AgBaCeS2Se (Cmcm, no. 63) | r2SCAN+rVV10 | calculated E_g (direct) 0.82 eV
Ti-Fe-Co compound Ti4Fe3Co2 (P-3m1, no. 164) | r2SCAN | saturation magnetic polarisation J_s 0.52 T | spin polarization at the Fermi level 49 %